With PBE, we obtain for SiGeCOS (Cc) a mean Ge–neighbor distance (2 nearest neighbors) of 1.866 angstrom and a mean Si–neighbor distance (2 nearest neighbors) of 1.711 angstrom.